ωB97M-V//ωB97X-D3(BJ) gives the dissociation of an isolated SO$_{2}$Cl molecule into SOCl and O⁻ upon capture of a free electron (remark: not checked against measurements) a thermochemical reaction threshold ΔE(0 K) of 2.10 eV.
LC-ωPBE-D3(BJ)/SMD//B3LYP-D4 with no outer waters predicts that the aqueous conversion of [Co(C2H7NO)(H2O)4]³⁺ (octahedral, singlet, ligand bound by 1 alcohol OH and 1 amine N, protonated at coordinated alcohol O) to [Co(C2H7NO)(H2O)5]³⁺ (octahedral, quintet, ligand bound by 1 alcohol O, protonated at amine N) (balanced by liquid water; ligand, in any protonation state: ethanolamine) (remark: not checked against measurements) has a standard Gibbs free energy change at 25 °C of 20.6 kJ/mol.
rev-vdW-DF2 predicts that cleavage of chlorine from surface-bound SiCl$_{2}$F$_{2}$, with SiClF$_{2}$ and Cl both staying adsorbed, on Mo$_{3}$Si(110) terminated by silicon (remark: this method missed its lab check; DFT didn't follow the whole path) has a transition-state energy relative to the adsorbed reactant of 0.32 eV and a TS energy vs. gas-phase reactant of -0.03 eV.
HSE06 + Boltzmann transport with a constant mean free path predicts that Lu$_{5}$Pb$_{3}$ (space group P6$_{3}$/mcm) (cell and coordinates from the r²SCAN meta-GGA) (remark: not checked against measurements) has a three-axis average of the transverse orbital MR at a field-mean free path product of 100 T nm of 2.9 %, a three-axis average of the transverse orbital MR at a field-mean free path product of 1000 T nm of 63 %, a three-axis-averaged longitudinal orbital magnetoresistance at Bλ = 100 T·nm of 1.2 % and a three-axis-averaged longitudinal orbital magnetoresistance at Bλ = 1000 T·nm of 22 %.
r2SCAN+rVV10 gives monoclinic P21/c Hf$_{0.5}$Zr$_{0.5}$O$_{2}$ with 6.25% cation-site Al doping and 1.56% of O sites vacant for charge compensation (epitaxially strained to the (001) plane of the polar phase at -1% biaxial strain, in its own lowest-energy orientation, single Hf$_{15}$Zr$_{15}$Al$_{2}$O$_{63}$ SQS) (remark: not checked against measurements) a minimum pseudocubic lattice parameter of 4.969 Å, an intermediate pseudo-cubic cell parameter of 5.188 Å and a pseudocubic long-axis length of 5.297 Å.
rev-vdW-DF2//r2SCAN+rVV10 predicts that the reaction F(g) → F(surface) on copper (110) surface, bare before adsorption, with 8.4 × 10¹⁴ F atoms/cm² adsorbed (0.72 nm² slab cell) (remark: r2SCAN+rVV10 missed its lab check) has a coverage-averaged reaction energy, 0 → this coverage of -4.09 eV.
scalar-relativistic LDA predicts that an isolated pair of neutral S and Se atoms (lowest electronic state found, head-on collision, by centre-of-mass energy) (remark: not checked against measurements) has a closest-approach distance at 1 eV of 1.564 Å, a closest-approach distance at 3 eV of 1.519 Å, a closest-approach distance at 10 eV of 1.408 Å, a closest-approach distance at 30 eV of 1.238 Å, a closest-approach distance at 100 eV of 0.983 Å and a closest-approach distance at 300 eV of 0.731 Å.
scalar-relativistic ωB97M-V gives the O–Rb pair (neutral atoms, isolated) (ΔE = E$_{pair}$ − ΣE_atom, lowest electronic state identified) (remark: not checked against measurements) an interatomic potential at 1.6 Å of 0.563 eV, an interatomic potential at 1.8 Å of -1.643 eV and an interatomic potential at 2 Å of -2.678 eV.
r2SCAN+rVV10 gives the band of the antisymmetric C-H stretch of CH3 bonded to N (the higher in wavenumber of 2 such; one mode per cell) at the reacting site after the step O-Hf(C5H5)(NMe2)2* → O-HfH(C5H5)(NMe2)* + MeN=CH2 (earlier: HfCp(NMe2)3 binds at O-H and loses NMe2 as HNMe2) on α-cristobalite SiO$_{2}$(101) with a single-silanol density of 4.9 nm⁻² (1.6 nm² per periodic cell) (remark: such values missed their lab check in r2SCAN+rVV10; the product may have lower forms) a ν̃_harm of 3110 cm-1, an anharmonic frequency (Morse estimate) of 2975 cm-1 and a harmonic vibrational frequency upon H-to-D isotopic substitution of 2300 cm-1.
harmonic transition-state theory on r2SCAN+rVV10//rev-vdW-DF2 predicts that surface decomposition of SiH$_{2}$F$_{2}$* to SiH$_{2}$F* + F* on the Si termination of TiSi$_{2}$(111) in the C54 phase (remark: the same calculation in rev-vdW-DF2 missed its lab check on barriers) has a log10 of the forward rate constant in s⁻¹ at 200 °C of 3.4, a log10 of the forward rate constant in s⁻¹ at 300 °C of 4.9, a log10 of the forward rate constant in s⁻¹ at 400 °C of 6.0, a log10 of the site-normalized backward rate constant in s⁻¹ at unit coverages, 300 °C of 7.5 and a log10 of the reactive sticking probability at 300 °C of -7.2.
binary-encounter-Bethe (BEB) theory on Hartree-Fock orbitals with an ωB97M-V threshold gives gaseous MoCl2(NMe2) (name: dichloro(dimethylamido)molybdenum) (remark: not checked against measurements; Hartree-Fock's electronic state may differ from DFT's) an electron collisional ionisation rate coefficient in a Maxwellian plasma with kT_e = 2 eV of 4.3e-16 m³/s, an electron collisional ionisation rate coefficient in a Maxwellian plasma with kT_e = 3 eV of 3.5e-15 m³/s, an electron collisional ionisation rate coefficient in a Maxwellian plasma with kT_e = 5 eV of 2.3e-14 m³/s and an electron collisional ionisation rate coefficient in a Maxwellian plasma with kT_e = 10 eV of 1.2e-13 m³/s.
r2SCAN+rVV10//rev-vdW-DF2 gives atomic H adsorbed on Si-terminated CoSi2(111) precovered with 4.0 (Cp) per nm² (slab cell with a surface area of 1.49 nm²) (remark: the same calculation in rev-vdW-DF2 missed its lab check on clean surfaces) a formation energy relative to H$_{2}$(g) of -0.58 eV.
HISS predicts that an As vacancy near the interface of Al2O3 on cation-terminated In0.5Ga0.5As(001) (4.8 Å into the In0.5Ga0.5As from interface 2, the lower cation-terminated (001) face of In0.5Ga0.5As against Al2O3, at a site bonded to 2 Ga + 2 In) (remark: one site in one model; the same calculation in HSE06 missed its lab check) has a spacing of the (q/q−1) and (q+1/q) charge transition levels, U_eff = ε(q/q−1) − ε(q+1/q), at q = +2 of -0.62 eV.
PBE0-D3(BJ)/SMD//B3LYP-D4 with 12 explicit outer waters gives the aqueous half-reaction [MoF3(OH)(H2O)2] + H⁺ + e⁻ ⇌ [MoF3(H2O)3] (remark: the method's mean absolute error on like measurements is 0.19 V) a standard redox potential (vs. SHE) of 0.30 V.
PBEsol on r2SCAN+rVV10 geometries gives Ca substituting for Hf paired with an O vacancy at the 180° domain wall on (010) in polar orthorhombic (Pca2₁) Hf$_{0.5}$Zr$_{0.5}$O$_{2}$ (Pbca-type DW (tetragonal-mode reversal, no polar-layer shift), alternating (001) cation planes, charge state 0, complex at (0, 0, 0) and (0.25, -0.25, 0.25) of the nonpolar parent, 3-coordinate O site, 53 Å² of DW per complex, DW migration with O crossing the cation plane) (remark: not checked against measurements) a domain-wall step barrier through the defect, easier direction of 0.781 eV, an activation energy for the domain wall to step through the defect (harder direction) of 0.898 eV, an overall barrier to wall passage through the defect, lower-barrier direction of 0.814 eV, an overall migration barrier of the domain wall past the defect in the harder direction of 0.898 eV and an intrinsic domain-wall motion barrier (no defect) for the same wall area of 0.729 eV.
r²SCAN gives an O atom (bonded to 2 Ga; 3.09 Å from the defect) at an O vacancy (charge +2; the missing O was bonded to 2 In and 1 Zn; nearest metals Zn at 2.0 Å, In at 2.0 Å, In at 2.6 Å, Ga at 3.1 Å and Ga at 3.2 Å) in amorphous InGaZnO4 (cooled at 270 K/ps) (remark: not checked against measurements; a learned potential made the glass; without the cell's charged background, about 0.2 eV higher per unit of positive charge; with the core hole its sign may differ) an initial-state O 1s core-level binding energy shift relative to the O average in the defect-free film of -0.01 eV and an initial-state O 1s core-level binding energy shift relative to the same atom in the defect-free structure of 0.27 eV.
HSE06 on r2SCAN+rVV10 geometries predicts that HfO$_{2}$:Sr (Pca2₁, 3.12% cation-site substitution, 1.56% of O sites vacant for charge balance) ((001) film with ε$_{xx}$ = ε$_{yy}$ = +3% in the film plane, one Hf$_{31}$SrO$_{63}$ SQS supercell, homogeneous reversal, former spacer layers carrying the polarization afterwards and former polar layers acting as spacers) has a calculated band-gap energy (at the transition state) of 5.28 eV.
HSE06 on r2SCAN geometries predicts that an O atom (bonded to 2 In and 1 Ga; to 1 In and 2 Ga without the defect; 2.96 Å from the defect) at interstitial H (charge +1; as a hydroxyl; nearest metals Ga at 2.3 Å, Ga at 2.3 Å, Ga at 2.5 Å, Ga at 2.9 Å and In at 3.2 Å) in amorphous ternary oxide containing indium and gallium in a mole ratio of 1 to 1 (remark: such values missed their lab check; a learned potential made the glass) has a ¹⁷O NMR quadrupolar coupling parameter C_Q of 3.58 MHz.
binary-encounter-Bethe (BEB) theory on Hartree-Fock orbitals with an ωB97M-V threshold predicts that gaseous Ta(OH) (name: hydroxotantalum) (remark: not checked against measurements; Hartree-Fock's electronic state may differ from DFT's) has a total electron impact ionisation cross-section at 50 eV of 7.70 Å², a total electron impact ionisation cross-section at 70 eV of 7.71 Å², a total electron impact ionisation cross-section at 100 eV of 7.26 Å², a total electron impact ionisation cross-section at 200 eV of 5.63 Å², a total electron impact ionisation cross-section at 500 eV of 3.29 Å² and a total electron impact ionisation cross-section at 1000 eV of 2.00 Å².
PBEsol predicts that In-substituted wurtzite Zn$_{0.67}$Mg$_{0.33}$O (cation-site fraction 8.33%) with compensating cation vacancies (cation-site fraction 4.17%) (no applied stress, one SQS realization with cell contents Zn$_{26}$Mg$_{16}$In$_{4}$O$_{48}$, uniformly poled (one domain)) (remark: not checked against measurements) has an elastic modulus C11 of 180 GPa, an elastic modulus C12 of 112 GPa, an elastic modulus C13 of 91 GPa, an elastic modulus C33 of 103 GPa and an elastic modulus C44 of 42 GPa.
transition-state theory on HSE06-D3(BJ)//r2SCAN+rVV10 gives the reaction Si-H* + SiMe3(NMe2) → Si-SiMe3* + HNMe2 (SiMe3(NMe2) = (dimethylamino)trimethylsilane) on Si(100)(2×1) saturated with one OH/H pair per dimer (all OH on one side of the row) (1.18 nm² supercell, gas pressure 10 Pa) (remark: r2SCAN+rVV10 missed its lab check on sticking probabilities; with estimated vibrations) a lg(r$_{net}$ / s⁻¹) per site, competing pathways excluded, T = 150 °C of -10.6, a lg(r$_{net}$ / s⁻¹) per site, competing pathways excluded, T = 250 °C of -9.0, a lg(r$_{net}$ / s⁻¹) per site, competing pathways excluded, T = 350 °C of -7.9 and a lg(r$_{net}$ / s⁻¹) per site, competing pathways excluded, T = 450 °C of -7.2.
r²SCAN predicts that an O atom (bonded to 2 In, 1 Ga and 1 Zn; 2.78 Å from the defect) at an O vacancy (charge 0; the missing O was bonded to 1 In, 1 Ga and 1 Zn; nearest metals Ga at 1.5 Å, In at 1.9 Å, Zn at 2.5 Å, Ga at 3.4 Å and Zn at 3.5 Å) in amorphous In-Ga-Zn-O (In:Ga:Zn = 2:1:1) (remark: such values missed their lab check; a learned potential made the glass; the sign means little, as η is near 1) has a ¹⁷O NMR quadrupolar coupling parameter C_Q of 2.50 MHz and an EFG asymmetry parameter η of 0.91.
r2SCAN on r2SCAN+rVV10 geometries gives intact adsorbed AsH3 on pristine ruthenium (0001) substrate (adsorbate coverage of 0.99 per nm²) (remark: at best metastable, as a reacted form is lower) a work function of the adsorbate-covered surface of 4.42 eV.
transition-state theory on r2SCAN-D4//PBE0-D3(BJ) predicts that the gas-phase reaction SiH3(NsBu2) + H2O → SiH3(OH) + HNsBu2 (remark: not checked against measurements; the barrier from the reactants' complex may be much higher) has a base-10 logarithm of the per-molecule reaction rate in s⁻¹ at 200 °C and p(co-reactant) = 100 Pa of -5.3, a base-10 logarithm of the per-molecule reaction rate in s⁻¹ at 300 °C and p(co-reactant) = 100 Pa of -4.1 and a base-10 logarithm of the per-molecule reaction rate in s⁻¹ at 400 °C and p(co-reactant) = 100 Pa of -3.3.